Simulation summary

Q: What does r2SCAN+rVV10 give for a surface Ru atom (bonded to 9 Ru, and to 2 C of the adsorbate; 0.1 Å above the adsorbate-free surface's top heavy atom) beside intact adsorbed imidazole on pristine ruthenium (0001) substrate (areal coverage of 0.99 per square nanometer)?
A: The minimum bond distance r_min(Ru–Ru) is 2.68 Å, the largest bonded Ru–Ru distance is 2.74 Å, the d_min(Ru_surf–C_ads) is 2.16 Å and the maximum bond length r_max(Ru–C_ads) is 2.27 Å.